First-principles data

1. rhombohedral ordered Mg0.5Cd0.5O (R3m, no. 160): PBEsol conduction-band effective mass 0.18 m_0
2. rhombohedral Na2MgC2O6 (R-3m, no. 166): AM05 conduction-band effective mass 0.84 m_0
3. cubic Rb2SrOsO6 (Fm-3m, no. 225): MN15-L conduction-band effective mass 0.80 m_0
4. monoclinic ordered Al0.5Ga0.5Te0.25Se0.5S0.25 (Pm, no. 6): mTASK (remark: doubtful) conduction-band effective mass 0.44 m_0
5. LuSc2AlO6 (R3): r2SCAN+D3(BJ)-ATM conduction-band effective mass 1.82 m_0
6. monoclinic PbSn4Te5 (C2/m, no. 12): r2SCAN (remark: doubtful: the gap is so narrow that the bands may be inverted) conduction-band effective mass 0.12 m_0
7. monoclinic RbLiCd3O4 (Cm, no. 8): TASK conduction-band effective mass 0.33 m_0
8. Ti3N4 (C2/m): AM05 (remark: doubtful: the gap is so narrow that the bands may be inverted) conduction-band effective mass 0.52 m_0
9. cubic Na3SeO4F (P-43m, no. 215): TASK conduction-band effective mass 0.96 m_0
10. monoclinic ZnHfS2O (Cc, no. 9): PBEsol+U conduction-band effective mass 0.67 m_0
11. monoclinic AgCuCdGeSe2S2 (C2, no. 5): AM05+U conduction-band effective mass 0.07 m_0
12. Ga2TeSH2 (P1): r2SCAN+D3(BJ) conduction-band effective mass 0.33 m_0